{"formula": "reduced-density amorphous InGaZnO₄ (ρ = 5.53 g cm⁻³)", "case": "O atom (bonded to 1 In, 1 Ga and 1 Zn; to 1 In, 1 Ga and 2 Zn without the defect; 2.54 Å from the defect) at an O vacancy holding one H (charge +1; as H on metal; the missing O was bonded to 2 In and 1 Ga; nearest metals In at 2.0 Å, In at 2.2 Å, Ga at 2.9 Å, Ga at 3.1 Å and Zn at 3.2 Å)", "xc": "HSE06 on r2SCAN geometries", "remark": "such values missed their lab check; a learned potential made the glass", "¹⁷O quadrupolar coupling constant C_Q [MHz]": 5.09}
{"formula": "amorphous In-Zn mixed oxide with a molar In-to-Zn ratio of 1:1", "case": "O atom (bonded to 1 In and 2 Zn at 1.87 to 2.00 Å), defect-free, quenched sample 1", "xc": "LAK on r2SCAN geometries", "remark": "such values missed their lab check; a learned potential made the glass", "¹⁷O quadrupolar coupling constant C_Q [MHz]": 3.91}
{"formula": "amorphous oxide with a metal composition of In:Ga:Zn = 1:1:2", "case": "O atom (bonded to 2 In and 1 Zn; 3.66 Å from the defect) at interstitial H (charge -1; as a hydroxyl; nearest metals Ga at 2.5 Å, In at 2.7 Å, Ga at 2.8 Å, In at 3.0 Å and Zn at 3.1 Å)", "xc": "DFT-r2SCAN", "remark": "such values missed their lab check; a learned potential made the glass; the structure isn't a minimum in HSE06; metals trap two of the electrons, and in HSE06 such forms are almost never as stable as charge +1; includes a lasting rearrangement of the glass", "¹⁷O quadrupolar coupling constant C_Q [MHz]": 4.47, "η_Q": 0.54}
{"formula": "amorphous oxide with a metal composition of In:Ga:Zn = 1:2:1", "case": "O atom (bonded to 3 In; 3.04 Å from the defect) at interstitial H (charge -1; as a hydroxyl; nearest metals Ga at 2.3 Å, In at 2.4 Å, Ga at 2.6 Å, Zn at 2.6 Å and In at 2.6 Å)", "xc": "LAK on r2SCAN geometries", "remark": "such values missed their lab check; a learned potential made the glass; metals trap two of the electrons, and in HSE06 such forms are almost never as stable as charge +1; includes a lasting rearrangement of the glass", "¹⁷O quadrupolar coupling constant C_Q [MHz]": 4.75}